Calculations on the complex formed by substitutional Al on the Zr site and substitutional Si on the Hf site (Al_{Zr}–Si_{Hf}) in hafnium zirconate (HfZrO4) (space group Pc) (polar orthorhombic phase, Hf and Zr in alternate (001) planes, charge 0, spin 1/2, about C1 symmetry, nucleus: Si with 6 O at 1.74 to 1.86 Å, part of the defect, 1.79 Å from the atom with the most spin) with HSE06 (remark: a lower, rearranged state exists) yield a Voronoi spin population of the atom of -0.013 electrons, a spin-up minus spin-down s occupation in the atom's PAW sphere of -0.004 electrons, an atomic p spin population ρp (PAW sphere) of -0.007 electrons and a d contribution to the site's PAW-sphere spin magnetisation of -0.003 electrons.
With optB88-vdW on rev-vdW-DF2 geometries, we obtain for an ordered monolayer of the alcohol C18H38O (R-OH → RO* + H*, R = octadecyl, H* on a surface anion) on clean MgO(100) surface (4.55 molecules/nm², 2 per cell) (remark: this kind of calculation missed its lab check; such changes were mostly too negative; protons moved, so the layer isn't quite the equation's product) a work function shift relative to the uncoated surface, from the vacuum potential step in the absence of band bending of 0.01 eV.
Calculations on a Ga atom (bonded to 5 O; to 4 O without the defect; 2.36 Å from the defect) at interstitial H (charge -1; as a hydroxyl; nearest metals Ga at 2.4 Å, Ga at 2.5 Å, Zn at 2.5 Å, In at 2.7 Å and In at 2.7 Å) in amorphous phase of In-Ga-Zn-O with 3:2:1 cation stoichiometry with LAK on r2SCAN geometries (remark: such values missed their lab check; a learned potential made the glass; it may ionize in a larger cell; metals trap two of the electrons, and in HSE06 such forms are almost never as stable as charge +1; the sign means little, as η is near 1) yield a ⁷¹Ga NMR quadrupolar coupling parameter C_Q of -29.3 MHz.
Calculations on indium- and yttrium-codoped wurtzite AlN, with 16.7% and 16.7% of cation sites occupied, respectively (stress-free, single Al32In8Y8N48 special quasirandom structure, collective polarization reversal through the hexagonal-BN-like intermediate) with r2SCAN+rVV10 yield a mean anion displacement between the two polarization states, relative to the cations of 1.195 angstrom and an average effective charge carried by an anion during switching of -2.98 e.
Calculations on the complex formed by substitutional Al on the Si site and substitutional P on the Si site (Al_{Si}–P_{Si}) in zirconium orthosilicate (ZrSiO4) (space group I4_1/amd) (charge +1, spin 1/2, about Cs symmetry, nucleus: Si with 4 O at 1.63 Å, 3.32 Å from the atom with the most spin) with HSE06 (remark: the isotropic part lacks core polarization) yield a weakest principal silicon-29 hyperfine coupling of 0.79 MHz, a ²⁹Si A-tensor principal component of second-largest magnitude of 1.66 MHz and a silicon-29 hyperfine interaction along the principal axis of strongest coupling of 1.86 MHz.
With ωB97M-V//ωB97X-D3(BJ), we obtain for gaseous Cr(C2H4)(CO)3 (name: tricarbonyl(ethylene)chromium) (remark: not checked against measurements; a ground state's spin is unsure) an adiabatic ionization potential of 5.89 eV.
Calculations on the gas-phase ligand exchange HfI4 + SiH(CH3)3 → HfHI3 + SiI(CH3)3 with transition-state theory with Eckart tunneling on ωB97M-V//ωB97X-D3(BJ) (remark: not checked against measurements) yield a log10 P_rxn (per collision, T = 100 °C, high-pressure limit) of -18.4, a log10 P_rxn (per collision, T = 200 °C, high-pressure limit) of -15.7, a log10 P_rxn (per collision, T = 300 °C, high-pressure limit) of -13.9 and a log10 P_rxn (per collision, T = 400 °C, high-pressure limit) of -12.6.
Calculations on C diffusion along the Σ11 (113)[1-10] symmetric tilt grain boundary in bcc Mo with r2SCAN (remark: this method missed its lab check) yield an interstitial C migration energy along [1-10] of 1.90 eV and an interstitial C migration energy along [33-2] of 4.31 eV.
With PBEsol, we obtain for the band of the torsion of OH bonded to Si (one mode per cell) at the reacting site after the step O-HfCl3* + MeNH2 → O-HfCl2(NHMe)* + HCl (earlier: HfCl4 binds at O-H and loses Cl as HCl) on (101)-oriented alpha-cristobalite SiO2 with 4.9 Q3 Si-OH surface sites per nm² (simulation cell of 1.6 nm²) (remark: not checked against measurements; another conformer than in r2SCAN+rVV10; the product may have lower forms) an out-of-plane IR intensity per cell of 1.0 km/mol.
With r2SCAN, we obtain for a Zn atom (bonded to 4 O; 3.82 Å from the defect) at an O vacancy (charge +2; the missing O was bonded to 1 In and 2 Ga; nearest metals Ga at 1.8 Å, In at 2.4 Å, Ga at 2.7 Å, Ga at 3.2 Å and In at 3.6 Å) in amorphous phase of In-Ga-Zn-O with 1:1:2 cation stoichiometry (remark: not checked against measurements; a learned potential made the glass; without the cell's charged background, about 0.2 eV higher per unit of positive charge; with the core hole its sign may differ) an initial-state zinc 1s core-electron binding energy minus its mean value in the film without defects of -0.36 eV and a change in the atom's initial-state Zn 1s binding energy on introducing the defect of -0.07 eV.
With PBEsol, we obtain for a free-standing 1.19 nm diameter [10-10] nanowire of cobalt metal (Co) (space group P6_3/mmc) (46 atoms per unit cell) an average change in bond distances from the unrelaxed bulk cut to the optimized geometry of -1.2 % and a max. NW cross-sectional width (nucleus to nucleus) of 11.4 angstrom.
With r2SCAN, we obtain for substitutional Fe on the Si site (Fe_{Si}) in silicon carbodiimide nitride (Si2CN4) (space group Aea2) a nearest-neighbour Fe–N distance, charge state 0 of 1.84 angstrom, an off-centre displacement of the Fe atom at charge 0 of 0.14 angstrom, a nearest-neighbour Fe–N distance, charge state -1 of 1.89 angstrom, an off-centre displacement of the Fe atom at charge -1 of 0.16 angstrom, a nearest-neighbour Fe–N distance, charge state -2 of 1.94 angstrom and an off-centre displacement of the Fe atom at charge -2 of 0.25 angstrom.
With r2SCAN, we obtain for dissolved Na in purple gold (AuAl2) (space group Fm-3m) (chemical potentials bounded by the elemental phases or spontaneous vacancy formation, competing compounds not considered) (remark: this method missed its lab check) an activation energy for Al-vacancy-mediated diffusion at equilibrium under Au-rich conditions, referenced to the most stable site of 1.99 eV and an equilibrium activation energy for diffusion by the Al vacancy mechanism, relative to its most stable site (Al-rich limit) of 2.72 eV.
Calculations on a short-circuited NiAl/PbZr0.5Ti0.5O3/NiAl (001) heterostructure with Ni-terminated NiAl and with PbZr0.5Ti0.5O3 in the tetragonal P4mm phase (16 cation planes thick, ending in (Zr,Ti)O2 below and PbO above, ordered alloy, CsCl-type NiAl strained to fit the film, abrupt single-domain model, polarized toward the top interface, planes counted from the interface that the polarization points away from) with r2SCAN+rVV10 (remark: not checked against measurements) yield a Fermi-level density of states of cation layer 13 of 0.00076 per eV per cation, a Fermi-level density of states of cation layer 14 of 0.0076 per eV per cation, a Fermi-level density of states of cation layer 15 of 0.018 per eV per cation and a Fermi-level density of states of cation layer 16 of 0.12 per eV per cation.
Calculations on the gas-phase oxidative addition Ir(C2H4)Cp + CH4 → IrH(C2H4)(CH3)Cp with transition-state theory with Eckart tunneling on PW6B95-D3(BJ)//ωB97X-D3(BJ) (remark: the same calculation in ωB97M-V missed its lab check on rates; overstated, as the saddle lies below the reactants; may be far slower at low pressure) yield a common logarithm of the high-pressure limiting rate coefficient in cm³ molecule⁻¹ s⁻¹ at 100 °C of -11.2, a common logarithm of the high-pressure limiting rate coefficient in cm³ molecule⁻¹ s⁻¹ at 200 °C of -11.6, a common logarithm of the high-pressure limiting rate coefficient in cm³ molecule⁻¹ s⁻¹ at 300 °C of -11.8 and a common logarithm of the high-pressure limiting rate coefficient in cm³ molecule⁻¹ s⁻¹ at 400 °C of -12.0.
Calculations on the complex formed by substitutional Al on the La site and substitutional N on the O site (Al_{La}–N_{O}) in hexagonal lanthanum(III) oxide (charge -1, on the O site with 4 La at 2.37 to 2.45 Å, atom: Al with 3 O at 1.82 to 1.85 Å, 1 N at 1.86 Å and 1 La at 3.20 Å, part of the defect) with r2SCAN yield a ground-state Bader charge of Al of 2.42 e.
With r2SCAN on HSE06 geometries, we obtain for the complex formed by substitutional Y on the Al site and a N vacancy (Y_{Al}–V_{N}) in wurtzite aluminium nitride (space group P6_3mc) (charge -2, spin 1/2, about Cs symmetry, nucleus: Al with 3 N at 1.93 to 1.98 Å, 2.8 Å from the atom with the most spin) an e²qQ/h of ²⁷Al of -9.97 MHz and a Voronoi spin population of the atom of 0.071 electrons.
With DD-r2SCAN, we obtain for Bi on Si's site in Si2N2O (space group Cmc21) (in its lowest form at each charge) (remark: not checked against measurements) a (1+/0) charge transition level above the VBM of 2.80 eV, a pressure derivative of the (+1/0) level position above the valence-band maximum of 27 meV/GPa and a pressure coefficient of the (+1/0) transition level relative to the conduction band, as depth below the CBM of 36 meV/GPa.
Calculations on SiHCl3 adsorbed on Si-terminated tetragonal WSi2(112) precovered with 14.5 Si per nm² (1.24 nm² cell) with rev-vdW-DF2 (remark: this method missed its lab check on clean surfaces; an adsorbed state may be short-lived; the search may have missed a lower arrangement of the layer) yield an adsorption energy ΔE_ads (exothermic negative) of -0.42 eV and an adsorption energy difference from the bare surface (positive if weaker) of -0.02 eV.
With r2SCAN-D4//ωB97X-D3(BJ), we obtain for gaseous NiCl2 (name: nickel dichloride) (remark: not checked against measurements; this method's vertical and adiabatic electronic energies are in an impossible order, so at least one is poor) a vertical ionization energy of 10.76 eV.
With r2SCAN+rVV10, we obtain for a top Pb atom (originally bonded to 7 F) carrying 2 CH3 (the surface has 2 F fewer) on β-PbF2(111) (1.35 nm² cell) a q_Bader(Pb) of 0.88 e, a total net charge on the ligands (Bader) of -0.86 e, an outward shift of the Pb atom of 2.74 angstrom, a minimum Pb-surface bond length of 2.34 angstrom and a number of bonds still linking the Pb atom to the surface of 1.
Calculations on an O atom (bonded to 2 In and 2 Ga; 3.09 Å from the defect) at an O vacancy holding one H (charge +1; as H on metal; the missing O was bonded to 3 In; nearest metals In at 2.0 Å, In at 2.1 Å, In at 2.3 Å, Zn at 2.8 Å and Ga at 3.3 Å) in amorphous phase of In-Ga-Zn-O with 3:1:1 cation stoichiometry with LAK on r2SCAN geometries (remark: such values missed their lab check; a learned potential made the glass; includes a lasting rearrangement of the glass) yield a ¹⁷O quadrupole coupling constant (C_Q) of -1.72 MHz.
With r2SCAN with semicore states, we obtain for a Zn atom (bonded to 4 O at 1.91 to 2.16 Å) in amorphous phase of In-Ga-Zn-O with 2:1:3 cation stoichiometry (sample 7, generated by quenching, no defect introduced) (remark: such values missed their lab check; a learned potential made the glass; the sign means little, as η is near 1) a ⁶⁷Zn C_Q of -13.9 MHz.
With r2SCAN on HSE06 geometries, we obtain for the complex formed by substitutional Be on the Ga site and substitutional S on the O site (Be_{Ga}–S_{O}) in beta-gallia (charge 0, spin 1/2, on the Ga site with 4 O at a mean 1.84 Å and the O site with 3 Ga at a mean 1.91 Å, about Cs symmetry, nucleus: O with 4 Ga at 1.87 to 2.09 Å, 2.99 Å from the atom with the most spin, mean of 2 alike) (remark: this charge is never the stable one; in a test radical the isotropic part was over 25% off the all-electron value) a Fermi contact hyperfine coupling a_iso of ¹⁷O of -3.69 MHz and a ¹⁷O anisotropic HFCC A_aniso (A∥ = A_iso + 2A_aniso) of -3.37 MHz.
Calculations on an O atom (bonded to 3 In and 1 Ga; 3.87 Å from the defect) at an O vacancy (charge 0; the missing O was bonded to 3 In; nearest metals In at 1.6 Å, In at 1.9 Å, In at 2.3 Å, In at 3.3 Å and In at 3.5 Å) in In-Ga-O in the amorphous phase (In:Ga at. ratio 2:1) with HSE06 on r2SCAN geometries (remark: such values missed their lab check; a learned potential made the glass) yield a ¹⁷O quadrupole coupling constant (C_Q) of -2.82 MHz.
With BEEF-vdW on rev-vdW-DF2 geometries, we obtain for an ordered monolayer of the phosphonic acid C11H25O3P (R-PO(OH)2 → RPO3H* + ½ H2, R = undecyl) on (111) face of bare rhodium (4.6 molecules/nm², 2 per cell) (remark: not checked against measurements) a grafting energy per molecule from the vapour onto the ungrafted surface (favourable when negative) of -1.68 eV and a work function of the bare surface of 5.36 eV.
Calculations on Ta on Cd's site in zinc-blende CdTe (space group F-43m) with r2SCAN+rVV10 yield a Q_Bader(Ta), q = +3 of 1.53 e, a Q_Bader(Ta), q = +2 of 1.41 e and a Q_Bader(Ta), q = +1 of 1.26 e.
Calculations on an Al atom (bonded to 5 O at 1.80 to 2.00 Å; 2.6 Å from the defect's centre; 3.3 Å into the amorphous Al2O3 from the interface) at an O vacancy (charge +2; 3.1 Å into the amorphous Al2O3 from the interface) in a stack of a-HfO2/a-Al2O3 stack with HSE06 (remark: one small model of the interface; atoms move off their sites; the defect has rebonded away from its first site) yield a ground-state Al partial charge from intrinsic atomic orbitals of 1.34 e.
With PBEsol on HSE06 geometries, we obtain for the complex formed by substitutional Sn on the Ga site and interstitial F (Sn_{Ga}–F_{i}) in wurtzite gallium(III) nitride (charge +1, spin 1/2, about C1 symmetry, nucleus: Ga with 4 N at 1.92 to 1.97 Å, 1.94 Å from the atom with the most spin) a ⁶⁹Ga quadrupole coupling constant of -15.3 MHz and a Voronoi spin population of the atom of -0.004 electrons.
Calculations on an Sb atom dissolved interstitially in amorphous NbN (atom relaxed after insertion at the largest voids, unweighted mean over sites) with r2SCAN (remark: a learned potential made the glass) yield a Bader charge of Sb at the transition state of the easiest hop of -0.37 e, an atoms-in-molecules (AIM) volume of Sb at the saddle of the easiest diffusion jump of 23.8 Å3, a magnetic moment of Sb at the saddle point of the jump with the lowest migration barrier of 0 Bohr magnetons and a nearest-neighbor distance of Sb at the saddle point of the lowest-barrier hop of 2.44 angstrom.
With B3LYP-D4/C-PCM, we obtain for the second transition state in the aqueous cleavage of the Sc-N bond of Sc(OH)F(H2O)-NHSc(OH)2(H2O) (a cluster model of ScN) by HF2⁻ (3 further explicit waters, etchant at 1 mol/L, a path on which the metal first binds the new group; at this point: Sc-F forms) a Sc-N bond distance (bond to the leaving group) of 2.245 angstrom, a magnitude of the unstable-mode frequency of 120 cm-1, a forming Sc–F bond distance of 2.677 angstrom and an attack angle relative to the bond to the leaving group of 70 °.
Calculations on an Al atom (bonded to 5 O at 1.74 to 1.90 Å; 2.5 Å from the defect's centre; 4.8 Å into the amorphous Al2O3 from the interface) at an O vacancy (charge +2; 3.7 Å into the amorphous Al2O3 from the interface) in a stack of a-Al2O3/a-SiO2 stack with PBEsol ΔSCF on HSE06 geometries (remark: atoms' shifts narrowly missed their lab check; one small model of the interface; includes a wider rearrangement of the stack; the frozen core made Al's shifts 12% off in test molecules) yield a ΔEB(Al 2p) referenced to the average line position inside the a-Al2O3 layer without the defect of 0.87 eV, an initial-state component of the Al 2p binding-energy shift, referenced to the average peak position inside the pristine a-Al2O3 of 0.95 eV and a core-hole relaxation contribution to the Al 2p chemical shift vs. the defect-free a-Al2O3 interior average of -0.08 eV.